Simulation summary

When Cs₂InBr₃Cl₂ (Cm, monoclinic) is calculated with SG4 (remark: doubtful), the harmonic mean of the directional hole effective masses is 1.772 m0. We ran PBEsol on MgTi₄N₅(010) (Immm, orthorhombic) (4.2 Å film) and found that its surface energy per unit area is 1.42 J m⁻². When a neutral Sb-on-Pb antisite defect (next to 3 Sb) in K₂Pb₂AsSb (P3m1, trigonal) (24-atom cell, from the pure elements) is calculated with PBEsol (remark: doubtful), the formation enthalpy is 0.22 eV. When substitutional Cl on the S site (site 2 of 6) in Mg₃Cd₄S₆Se (Cm, monoclinic) (1 in 12) is calculated with PBEsol (remark: doubtful: it relaxed to a cell whose proportions differ from the given one's by over 8%), the ΔE_sub is 0.87 eV. When substitutional Cu on the Mg site in magnesium metavanadate (MgV₂O₆) (C2/c, monoclinic) (1 in 4) is calculated with PBEsol, the ΔE_sub is 5.22 eV. We ran WC on substitutional Cd on the Ca site in BaCaFe₂O₆ (P4/mmm, tetragonal) (1 in 4) (remark: doubtful: it includes the strain energy of another functional's geometry) and found that its ΔE_sub is 5.13 eV. We ran r2SCAN on TbTi₂Ga₄(101) (I4/mmm, tetragonal) (8.4 Å film) (remark: doubtful: the cell isn't fully relaxed) and found that its magnetization M is 1.21 Bohr magnetons per atom. When Sc₃CoAl₃Sn₂(101̄0) (P6̄2m, hexagonal) (6.0 Å film) is calculated with HSE06, the calculated VBM–CBM gap is 0.00 eV. We ran PBEsol on Ni₂In₃Sb (Fmm2, orthorhombic) and found that its atomic volume is 18.1 Å3/atom. When Zr8CrFe2Pt (C222) is calculated with PBEsol, the mean Cr–neighbor distance (10 nearest neighbors) is 2.726 Å. We ran HSE06 on Zn₄SnGe₃N₈ (P1, triclinic) (remark: doubtful: it includes the strain energy of another functional's geometry) and found that its E_mix (ref. ZnGeN₂ and ZnSnN₂, both Pna21) is 11.43 meV atom⁻¹. When anti-PbCl2-type rubidium telluride is calculated with PBEsol, the atomic volume is 44.7 Å3/atom. When ordered InP₀.₂₅As₀.₇₅ (Pmn2₁, orthorhombic) is calculated with PBE0, the calculated largest gap near E_F is 1.236 eV and the calculated electronic gap between occupied and empty levels is 1.236 eV. We ran HSEsol on substitutional Y on the Mn site in AlB2-type manganese diboride (1 in 8) and found that its D(E) averaged from about 0.4 eV below to about 0.4 eV above E_F is 0.136 states/eV per atom, its spin polarization near the Fermi level is 7.36 %, its cell spin magnetic moment is 2.515 Bohr magnetons and its largest single-site spin moment (m_max) is 3.893 Bohr magnetons. We ran LDA on a neutral N vacancy (site 1 of 7) in Sc₄In₂AlN₇ (Imm2, orthorhombic) (28-atom cell) and found that its calculated largest gap near E_F is 0.770 eV and its calculated electronic gap between occupied and empty levels is 0.000 eV. When TaNb₂Se₃ (R32, rhombohedral) is calculated with HSE06, the calculated VBM–CBM gap is 0.00 eV.